{"formula": "La2Pd3CuSn4", "sg": "No. 115", "xc": "r²SCAN", "unscreened plasma energy of free electrons [eV]": 4.80, "least unscreened plasma energy over polarisations [eV]": 4.00, "lowest plasmon [eV]": 12.49, "plasmonic quality −ε1/ε2 at 633 nm": 0.28, "sunlight absorbed by an opaque piece [%]": 43, "daylight through a 10 nm film [%]": 37}
{"formula": "Fe3SnV2(PO4)6", "sg": "No. 1", "xc": "r2SCAN+U", "mean Bader basin volume (Fe) [Å³]": 7.5, "mean Bader basin volume (Sn) [Å³]": 9.5, "mean Bader basin volume (V) [Å³]": 10.4, "mean Bader basin volume (P) [Å³]": 2.8, "mean Bader basin volume (O) [Å³]": 15.2}
{"formula": "FrBa2Zn2F9", "sg": "R3m", "xc": "r2SCAN shifted to the HSE06 gap", "refractive index at long wavelengths": 1.58, "electronic permittivity": 2.50, "refractive index at 589 nm": 1.59, "birefringence at long wavelengths": 0.001, "birefringence at 589 nm": 0.001, "Abbe number": 86}
{"formula": "CaMgGe", "sg": "No. 189", "xc": "r2SCAN + SOC", "valence spin splitting [meV]": 0.00, "conduction spin splitting [meV]": 0.00}
{"formula": "Li2CaThS4", "sg": "No. 10", "xc": "r²SCAN", "mean Bader charge (Li) [e]": 0.91, "mean Bader charge (Ca) [e]": 1.51, "mean Bader charge (Th) [e]": 2.35, "mean Bader charge (S) [e]": -1.42}
{"formula": "TlLaBr", "sg": "No. 164", "xc": "HSE06", "computed band gap [eV]": 0.59}
{"formula": "Rb3MnCl5", "sg": "No. 140", "xc": "r2SCAN+U+rVV10 shifted to the HSE06 gap", "refractive index at long wavelengths": 1.63, "electronic permittivity": 2.66, "refractive index at 589 nm": 1.65, "birefringence at long wavelengths": 0.006, "birefringence at 589 nm": 0.007, "Abbe number": 46}
{"formula": "SrFe3Cl12", "sg": "R3c", "xc": "r2SCAN+U+rVV10", "states at the Fermi level per eV per atom of its element (Sr 4d)": 0.014, "states at the Fermi level per eV per atom of its element (Fe 3d)": 0.21, "states at the Fermi level per eV per atom of its element (Cl 3p)": 0.71}